Pt₂Ge₃ (space group Pnma), (100) surface plane, 8.2 Å thick layer by DFT-r2SCAN (remark: doubtful: it includes the strain energy of another functional's geometry) → surface energy 1.81 J/m²
AlGaO3 (space group R3c), (11-20) surface, 4.9 Å film by DFT-PBEsol → surface energy 1.71 J/m²
Cu₃Al (space group P2₁/m), (010) surface plane, 4.0 Å thick layer by PBE+D3 (remark: doubtful: it includes the strain energy of another functional's geometry) → surface energy 2.14 J/m²
TaW (space group Cmmm), (010) surface plane, 6.9 Å thick layer by MACE-MPA-0 (machine-learned potential) → surface energy 2.83 J/m²